Ti3SbN in Pm-3m; DFT-r2SCAN; net magnetization: 0.6 Bohr magnetons per atom
K3CuO2 in P41212; DFT-r2SCAN; net magnetization: 0.0 Bohr magnetons per atom
Hf7O13(TeO3) in P1; DFT-HSE06; calculated VBM–CBM gap: 4.8 eV
LuNi4Sn in F-43m, (110) face, no spin; DFT-r2SCAN; γ_surf: 1.8 J/m2
Na2AgAuO2 in Fmmm, (010) face; DFT-r2SCAN; γ_surf: 0.4 J/m2
RbTa2SbO8 in P2/c; r²SCAN+rVV10; ρ: 6.87 g/cm³; decomposition energy (negative if stable): 82 meV/atom; cohesive energy: 6.12 eV/atom
BaNiAs2 in Cmcm, (131) face, no spin; DFT-r2SCAN; γ_surf: 0.6 J/m2
rhombohedral Cr2S3 in R-3; DFT-r2SCAN; mean atomic volume: 17 Å3/atom
Cs2MgZrO4 in I-4; DFT-HSE06; calculated direct band gap: 5.23 eV
KBa3Sr2Mn6O18 in P63/mcm; DFT-r2SCAN; calculated VBM–CBM gap: 0.0 eV
Cs2Ba2SrO4 in R-3m; r²SCAN+rVV10; bulk elastic modulus: 35 GPa
CrSi2-type niobium digermanide, (10-11) face; r²SCAN+rVV10; γ_surf: 1.7 J/m2
CuPd7O12 in P2/m, (001) face; DFT-r2SCAN; γ_surf: 0.9 J/m2
Ag12Ti5SnS18 in P3, Cl on S's site; derived from HSE06, and from the study of a defect (r²SCAN+rVV10, against HSE06's band edges); formation energy of the donor in its ionized state for E_F at the bottom of the conduction band: 0.93 eV
cuprous sulfate in Fddd; DFT-r2SCAN; bulk elastic modulus: 60 GPa
polonium dioxide in Fm-3m; DFT-HSE06; hole Fermi surface complexity factor (HSE06): 3.9; smallest principal hole effective mass (HSE06): 1.07 mₑ; maximum effective mass of holes over all directions with the HSE06 hybrid functional: 1.07 mₑ; minimum vertical separation between the two highest valence bands near the VBM (HSE06): 2.62 eV; assured valence-band Fermi surface complexity factor N_v*K* from HSE06: 3.9; assured HSE06 hole DOS effective mass: 2.63 mₑ
PtTe5 in P-3m1; r²SCAN+D4; mean atomic volume: 29 Å3/atom
Sc2As in Ccce; DFT-r2SCAN (remark: the magnetic order is undecided); net magnetization: 0.2 Bohr magnetons per atom
AgTi3Se6 in P-31m, (2-1-11) face; DFT-r2SCAN; γ_surf: 0.3 J/m2
Na7Mg8CdOF23 in Pm, (100) surface; r²SCAN+rVV10; γ_surf: 0.8 J/m2
Ni3Si2 in R-3m; DFT-r2SCAN; shear modulus μ: 94 GPa; Young modulus: 241 GPa [lab value: Ni3Si2 (Cmc21): Young's modulus 166.77 GPa]
fcc platinum, (111) face; the study of adsorption in BEEF-vdW (on RPBE's structures); σ_BEEF-vdW(ΔE_ads(O)): 0.21 eV; BEEF-vdW ensemble standard deviation of the CO adsorption energy: 0.24 eV; BEEF-vdW ensemble uncertainty in the adsorption energy difference between O and CO: 0.30 eV
CsAgHfTe2S in P21/m; r²SCAN+rVV10; shear modulus μ: 20 GPa; Young modulus: 50 GPa
MnFe3Ge4 in R3; DFT-r2SCAN; bulk elastic modulus: 130 GPa
Pt2TlIn in Pmmn, (001) surface, slab: large; DFT-r2SCAN; E_ads(H) from r2SCAN: -0.49 eV
Mg4Zn3O7 in I4/mmm, (112) surface; DFT-r2SCAN; γ_surf: 1.1 J/m2
TiFeSb in F-43m, (111) face; DFT-r2SCAN; γ_surf: 1.6 J/m2
TaRh6Tl5 in Cmmm; DFT-r2SCAN; bulk elastic modulus: 132 GPa
Ta2NbC2S in P63/mmc; DFT-r2SCAN; ρ: 11.21 g/cm³; decomposition energy (negative if stable): 158 meV/atom; cohesive energy: 7.45 eV/atom; N(E_F): 0.29 per eV per atom
Mg2CdZn2Se5 in Imm2; DFT-HSE06; calculated direct band gap: 2.46 eV; calculated fundamental gap including spin–orbit effects: 2.39 eV
VFeB6 in Pmn21; DFT-r2SCAN; mean atomic volume: 7 Å3/atom
aluminium telluride in Cc; r²SCAN+rVV10; ρ: 4.57 g/cm³; decomposition energy (negative if stable): -19 meV/atom; cohesive energy: 3.53 eV/atom [lab value: Al2Te3 (hexagonal): density 4.5 g/cm³ (298 K); Al2Te3 (phase not stated): cohesive energy 3.36 eV per atom (heats of formation)]